Formula	Symmetry	Case	Theory	Remark	Result
wurtzite cadmium selenide	P6_3mc	Nb_Cd, with the pure elements as reservoirs	rev-vdW-DF2 with HSE06 band edges	not checked against measurements	E_form (E_F at midgap) 0.98 eV; energetically most favorable charge state, Fermi level halfway between VBM and CBM 2 e
H2 adsorbed on Ru(10-15) precovered with 1.8 dmpd per nm²	-	1.69 nm² cell, dmpd: 2,4-dimethylpentadienyl	rev-vdW-DF2	this method missed its lab check on clean surfaces; an adsorbed state may be short-lived; it may split as it lands	adsorption energy E_ads (negative = bound) -0.55 eV
zircon-type hafnium silicate	-	P_Si–V_Si center, charge 0, spin 1/2, about C1 symmetry, nucleus: Hf with 8 O at 1.94 to 2.39 Å, 4.29 Å from the atom with the most spin	r2SCAN on HSE06 geometries	-	atomic spin population (Voronoi partitioning) 0.003 electrons
bixbyite indium oxide	-	Si_In–V_In center, charge -2, C1 symmetry	r²SCAN	-	mean Si–O distance (defect Si to 4 O neighbours) 1.666 Å; net spin magnetic moment 0 Bohr magnetons
amorphous SiO2 terminated with 2.1 OSiMe3 and 2.1 OH per nm²	-	C atom (in C5H9N2, which has no bond to the surface; bonded to 3 H and N; C-N 1.46 Å) of reacted 1,3-dimethylimidazol-2-ylidene (turned into C5H9N2 (with H from the slab, with no bond to the surface)), coverage 0.69 per nm²	HSE06 ΔSCF on r2SCAN+rVV10 geometries	its lab check passed, but had no case like this; one small patch, and a learned potential made the glass; the surface is metastable, as it has a lower form; other products may be lower	BE(C 1s) relative to E_vac of the surface prior to adsorption (single-line experimental calibration) 291.80 eV
glassy MgAl2O4	-	one H2O molecule, at one cell's lowest site, centred 1.85 Å from the nearest atom of the undisturbed glass, closest contact H to O 1.48 Å	r2SCAN+rVV10	not checked against measurements; a learned potential made the glass; bonds of the glass change; for the intact gas, which may also react with the glass	ΔE_sol (free gas → dissolved state, negative if exothermic) -0.29 eV; ZPE correction to the solution energy 0.14 eV
zinc on the hafnium site near the interface of a-HfO2 on a-InGaZn4O7	-	1.1 Å into the amorphous HfO2 from interface 2, at a site bonded to 6 O	HSE06	one site in one model; involves a charge at which the stack's own anions bond to each other; not converged with the cell's size; this method missed its lab check	effective correlation energy U (negative for negative-U behavior), charge state -1 -0.29 eV
gas-phase dissociative electron attachment e⁻ + Zr(NMe2)3(O2CH) → Zr(NMe2)2(O2CH)⁻ + NMe2	-	-	B2GP-PLYP-D3(BJ)//ωB97X-D3(BJ)	not checked against measurements	0 K thermochemical limit for the reaction 3.63 eV